Computed values

Q: What does DFT (r2SCAN) give for a W substitutional on Ge (W_Ge) in rutile GeO2 (spin-polarized, total moment 0 μB at charge state +2 and 1 μB at charge state +1) (remark: such energies were too low in their lab check)?
A: The vertical emission energy if radiative (electron capture at charge +2) is 0.93 eV and the vertical photoionization energy (hole release from charge +2) is 1.58 eV.